crystal & space group & case & method & mean NN distance [Å] & vertical distance between the film's topmost and bottommost nuclei [Å] & separation of the closest pair of atoms [Å] \\
\hline
rhombohedral Ni3Ag3Sn2 (11-20) surface & No. 166 & slab thickness = 6.5 Å & r2SCAN & 2.591 & 4.574 & 2.431 \\